DFT results

We ran r²SCAN+rVV10 on CsYO2 in P6_3/mmc, #194 and found that its density is 5.79 g/cm³, its energy above competing phases is -61 meV/atom and its cohesive energy is 5.68 eV/atom. We ran r²SCAN on MnCo2 in P-3m1, #164 and found that its density is 8.22 g/cm³, its energy above competing phases is -55 meV/atom, its cohesive energy is 4.37 eV/atom and its states at Fermi level is 0.18 per eV per atom. We ran r²SCAN+rVV10 on NaMgVO4 in R-3, #148 and found that its density is 2.83 g/cm³, its energy above competing phases is 18 meV/atom and its cohesive energy is 5.43 eV/atom. We ran r²SCAN+U on MnGaF5 in C2/c and found that its density is 4.08 g/cm³ and its energy above competing phases is 10 meV/atom. Experimentally, MnGaF5 (β, orthorhombic) has a density of 4.12 g/cm³ (297 K). When Ti2Ta3C4F in P3m1 is calculated with r²SCAN+rVV10, the density is 10.38 g/cm³, the energy above competing phases is 22 meV/atom, the cohesive energy is 7.89 eV/atom and the states at Fermi level is 0.38 per eV per atom. We ran r²SCAN on Ti2O(PO4)2 in I4/m, #87 and found that its density is 2.20 g/cm³, its energy above competing phases is 25 meV/atom and its cohesive energy is 6.03 eV/atom. We ran r²SCAN on hauerite (MnS2) in Pa-3, #205 and found that its density is 3.56 g/cm³, its energy above competing phases is 64 meV/atom and its cohesive energy is 3.76 eV/atom. Experiment gives it a density of 3.46 g/cm³. When Mn6Au2Sn in I4/mmm is calculated with r²SCAN, the density is 9.54 g/cm³, the cohesive energy is 3.49 eV/atom and the states at Fermi level is 0.325 per eV per atom. We ran r²SCAN+rVV10 on inverse Heusler Mn2CoSi and found that its density is 7.38 g/cm³, its cohesive energy is 4.53 eV/atom and its states at Fermi level is 0.47 per eV per atom. We ran r²SCAN+rVV10 on Cs2PdI6 in I4/mmm (no spin) and found that its density is 5.20 g/cm³ and its cohesive energy is 2.56 eV/atom. We ran r²SCAN on LiThGeF7 in P1 and found that its density is 5.08 g/cm³, its energy above competing phases is 74 meV/atom and its cohesive energy is 5.23 eV/atom. We ran r²SCAN on CsRbS in P4/nmm, #129 and found that its density is 3.55 g/cm³ and its energy above competing phases is 29 meV/atom. We ran r²SCAN+rVV10 on CsMn4As3 in P6_3/mmc, #194 and found that its density is 5.13 g/cm³, its energy above competing phases is 72 meV/atom and its cohesive energy is 3.48 eV/atom. When PbMnO3 in R-3, #148 is calculated with r²SCAN+U+rVV10, the density is 7.00 g/cm³. When NaMn2FeO4 in I-4, #82 is calculated with r²SCAN+U, the density is 3.97 g/cm³ and the energy above competing phases is 30 meV/atom. We ran r²SCAN+rVV10 on Rb2ScF5 in P4/mmm, #123 and found that its density is 3.28 g/cm³, its energy above competing phases is 55 meV/atom and its cohesive energy is 4.97 eV/atom. When MnB2O4 in C2/c, #15 is calculated with r²SCAN+U, the density is 3.95 g/cm³ and the energy above competing phases is 27 meV/atom. When AgCrS2 in C2/m is calculated with PBE, the density is 4.77 g/cm³, the energy above competing phases is -6 meV/atom and the cohesive energy is 3.71 eV/atom. When Zr4Rh in I4/m, #87 is calculated with r²SCAN, the density is 7.49 g/cm³, the energy above competing phases is 19 meV/atom, the cohesive energy is 5.98 eV/atom and the states at Fermi level is 1.03 per eV per atom. When La6Ga2As7 in R-3, #148 (without spin polarization) is calculated with r²SCAN, the density is 5.99 g/cm³, the cohesive energy is 4.79 eV/atom and the states at Fermi level is 0.18 per eV per atom. We ran PBEsol on Ba2Mg14Al3 in R-3m and found that its density is 2.50 g/cm³ and its states at Fermi level is 0.44 per eV per atom. We ran r²SCAN on antiperovskite Mg3BiN and found that its density is 5.79 g/cm³ and its cohesive energy is 3.08 eV/atom. We ran r²SCAN on CaZn2Al2 in I4/mmm, #139 and found that its density is 3.93 g/cm³, its energy above competing phases is -35 meV/atom and its states at Fermi level is 0.34 per eV per atom. When Hf3ZrC4 in Pm-3m, #221 is calculated with r²SCAN, the density is 11.08 g/cm³, the energy above competing phases is 4 meV/atom, the cohesive energy is 7.97 eV/atom and the states at Fermi level is 0.12 per eV per atom.